Crystal & Symmetry & System & observed & Theory & Remark & Result \\
\hline
Na3TeF & Pm-3m & -2.4% biaxial strain in the (001) plane & - & MACE-MPA-0 (machine-learned potential) & - & average volume per atom 21 Å^3/atom \\
Co$_{2}$GaLiSe$_{4}$ & I$\bar{4}$2m & - & - & DFT (r2SCAN) & - & maximum local spin moment 2.344 μ_B \\
Hf2ZrRh & P4/mmm & -0.8% uniaxial strain along [110] & - & r²SCAN+SOC & - & average volume per atom 20 Å^3/atom \\
ordered In$_{0.8}$Ga$_{0.2}$As$_{0.4}$Sb$_{0.6}$ & R3m & - & - & PET-OMat-S (machine-learned potential) & - & average volume per atom 32 Å^3/atom \\
MgCaZn3O5 & Imm2 & - & - & SevenNet-l3i5 (machine-learned potential) & - & isotropic shear modulus μ (Hill approximation) 27.23 GPa; E$_{VRH}$ 75.52 GPa; Poisson's ratio ν$_{H}$ in the Hill approximation 0.387; longitudinal wave velocity of the polycrystalline aggregate 5.895 km/s; transverse elastic wave velocity in the polycrystal 2.534 km/s; Debye temperature derived from elastic moduli 359.5 K \\
BaSr₂SnC & P4/mmm, #123 & - & - & DFT (PBEsol) & - & DOS near E$_{F}$ (about ±0.2 eV) 1.105 states/eV per atom; isotropic shear modulus μ (Hill approximation) 20.87 GPa; E$_{VRH}$ 51.84 GPa; C$_{11}$ 70.36 GPa; C$_{12}$ 15.68 GPa; C$_{13}$ 24.38 GPa \\
zinc metagermanate & Amm2 & +3% uniaxial strain along [010], other dimensions held & - & rigid-ion Morse (force field) & - & strain energy 9.094 meV atom⁻¹; applied uniaxial stress (σ > 0 for tension) 6.803 GPa \\
ZnS & R3m & - & ZnS (zincblende, F-43m): band gap = 3.8 eV (direct) & r²SCAN+D3(BJ)-ATM & - & calculated band gap 2.8 eV \\
Al$_{2}$HfPd & P4/mmm & - & - & hybrid DFT (HSE06) & without LO-TO splitting & ω$_{max}$(Γ) 325 cm-1 \\
AgPtCuAl & Pmmm & - & - & SevenNet-l3i5 (machine-learned potential) & - & average volume per atom 15 Å^3/atom \\
BeCN$_{2}$ & I$\bar{4}$m2 & +3% biaxial strain in the (001) plane & - & optB86b-vdW & - & average volume per atom 10 Å^3/atom \\
HfS$_{2}$Se$_{2}$Sn & Pm & - & - & r²SCAN+rVV10 & - & average volume per atom 25 Å^3/atom \\
Heusler GaRu$_{2}$V & - & - & - & DFT (r2SCAN) & - & E$_{f}$ -0.6 eV per atom \\
K2HfTeO6 & Fm-3m & +2.4% uniaxial strain along [001] & - & DFT (r2SCAN) & - & lowest optical phonon frequency at Γ (imaginary shown as negative) 129.8 cm-1; one-third of the trace of the high-frequency dielectric tensor 3.881; directionally averaged long-wavelength refractive index 1.970; birefringence (n$_{e}$ − n$_{o}$) 0.009 \\
CrRuTaV & P4mm & - & - & MACE-MPA-0 (machine-learned potential) & - & E$_{f}$ -0.3 eV per atom \\
BaAl2SiSe6 & P1 & -1.2% biaxial strain in the (010) plane & - & GW (G0W0 from HSE06) & - & calculated band gap 3.9 eV \\